CsRbTe3 (Cmc21), (110) surface, 13.7 Å film
functional: TASK
valence band maximum below the vacuum level: 3.91 eV

Pb₂AlTi₅ (I4/mcm)
functional: PET-MAD-S 1.6 (machine-learned potential)
E_f: -0.24 eV/atom

Pd₅TiSb (P4/mmm)
functional: HSE06
density of electronic states g(E) within roughly 0.4 eV on either side of the Fermi level: 0.388 states/eV per atom

VGdO₃(0 0 1) surface (Pnma), 7.9 Å film
functional: r2SCAN+SOC
remark: not the ground state
calculated band gap: 0.00 eV

WSn₃Cd₃O₁₂ (R3), neutral missing Sn atom, 38-atom cell, from the pure elements
functional: BEEF-vdW
remark: doubtful: it includes the strain energy of another functional's geometry
E_f: 9.76 eV

Ga₄Pt₂Pd₂La₃ (Immm)
functional: PET-MAD-S 1.6 (machine-learned potential)
bulk modulus: 83 GPa

InPd₂(0 1 0) surface (Pnma), 6.3 Å film
functional: r2SCAN
density of electronic states g(E) within roughly 0.2 eV on either side of the Fermi level: 0.431 states/eV per atom

Ca2Mn3FeC4 (C2)
functional: PBEsol
E_f: -0.21 eV/atom

Tl₆SePo₂ (C2/m)
functional: HSE12s
calculated band gap: 0.00 eV

Ti₂SiAs₃ (P-4m2), Ta on the Ti site, 1 in 8
functional: SevenNet-0 (machine-learned potential)
substitutional energy: 0.61 eV

Ca2PtSi (R3m)
functional: LDA
density of electronic states g(E) within roughly 0.4 eV on either side of the Fermi level: 0.661 states/eV per atom

CoTiGe(10-10) surface (P6₃mc), 6.9 Å film
functional: PBEsol
work function: 4.78 eV